Within r2SCAN+rVV10, TiC(100)/BaSnO3(110), fit 3 is found to have a shortest distance across of 1.39 Å and an interface dipole of -0.0652 eV.
Fm-3m Pd(111) on P63/mmc WS2(0001) was studied in r2SCAN+rVV10, where its shortest distance across equals 2.41 Å and its interface dipole equals 0.457 eV.
Within r2SCAN+rVV10, PtAl(110)/cubic ZnS(110) is found to have a shortest distance across of 2.26 Å and an interface dipole of -0.264 eV.
Au(100)/tetragonal GeO2(100) was studied in r2SCAN+rVV10, where its shortest distance across equals 2.58 Å and its interface dipole equals -0.462 eV.
Fm-3m Pt(111) on P42/mnm Bi2MgO6(101), fit 2 was studied in r2SCAN+rVV10, where its shortest distance across equals 1.97 Å and its interface dipole equals -0.430 eV.
CaMg2Bi2(10-11)/trigonal GeO2(10-10) was studied in r2SCAN+rVV10, where its shortest distance across equals 1.93 Å.
NiSb2(101)/SnF4(001) was studied in r2SCAN+rVV10, where its shortest distance across equals 2.61 Å and its interface dipole equals -2.26 eV.
hexagonal C(0001)/MgS(100) was studied in r2SCAN+rVV10, where its shortest distance across equals 3.49 Å and its interface dipole equals -0.320 eV.
IrO2(101)/rhombohedral LaAlO3(0001), fit 4 was studied in r2SCAN+rVV10, where its shortest distance across equals 2.00 Å and its interface dipole equals 2.14 eV.
Within r2SCAN+rVV10, P63/mmc Ti(0001) on Fm-3m Rb2Se(111) is found to have a shortest distance across of 2.76 Å and an interface dipole of 4.45 eV.
P63/mmc C(0001) on P4/nmm LaSF(001) was studied in r2SCAN+rVV10, where its shortest distance across equals 3.57 Å and its interface dipole equals -0.344 eV.
Within r2SCAN+rVV10, P63/mmc La(0001) on Pmc21 AlGaN2(010) [wurtzite (10-10)] is found to have a shortest distance across of 2.53 Å and an interface dipole of -0.762 eV.
HfTe2(0001)/rhombohedral Al2O3(01-12), fit 2 was studied in r2SCAN+rVV10, where its shortest distance across equals 3.06 Å and its interface dipole equals -0.273 eV.
Within r2SCAN+rVV10, In(101)/CdF2(111) is found to have a shortest distance across of 2.52 Å and an interface dipole of -0.551 eV.
Within r2SCAN+rVV10, CdF2(111)/AlPO4(0001) is found to have a shortest distance across of 1.70 Å.
tetragonal MoO2(100)/SrTiO3(100) was studied in r2SCAN+rVV10, where its shortest distance across equals 1.79 Å and its interface dipole equals 1.25 eV.